{"compound": "orthorhombic Cu₂Cd₃Sn", "space_group": "Cmmm, No. 65", "method": "DFT (PBEsol)", "volume [Å³ per atom]": 18}
{"compound": "Mg3HgZnTe5", "space_group": "R3m", "method": "r2SCAN meta-GGA", "volume [Å³ per atom]": 33}